Computed values

When a (1 0 0)-oriented ordered In<sub>0.8</sub>Ga<sub>0.2</sub>Sb surface in #119 (9.3 Å thick) is calculated with MACE-MPA-0 (machine-learned potential), the surface energy σ is 0.39 J/m2. We ran DFT (PBE) on the (11-20) surface of CsRbH2 in R-3m (11.0 Å film) and found that its surface energy σ is 0.22 J/m2. When the (11-20) surface of Li2F in P-3m1 (4.3 Å film) is calculated with DFT (PBEsol), the surface energy σ is 0.65 J/m2. We ran PET-MAD-S 1.6 (machine-learned potential) on a (11-20)-oriented ordered TlCl<sub>0.5</sub>Br<sub>0.5</sub> surface in #166 (4.5 Å thick) and found that its surface energy σ is 0.12 J/m2. We ran DFT (PBE) on a (0 0 1)-oriented cubic TaC surface (11.1 Å thick) and found that its surface energy σ is 1.55 J/m2. Experiment gives TaC (phase not stated) a mean surface energy of 1.29 J/m² (1373 K). When a (0 0 1)-oriented CrF<sub>2</sub> surface in #14 (9.4 Å thick) is calculated with r2SCAN meta-GGA (remark: doubtful: it includes the strain energy of another functional's geometry), the surface energy σ is 1.06 J/m2. When a (0 0 1)-oriented C49 TiSi<sub>2</sub> surface in #63 (3.6 Å thick) is calculated with DFT (PBE), the surface energy σ is 1.69 J/m2. When a (0 1 0)-oriented TaTiGe<sub>2</sub> surface in #38 (7.5 Å thick) is calculated with PET-OMat-S (machine-learned potential) (remark: doubtful), the surface energy σ is 1.41 J/m2.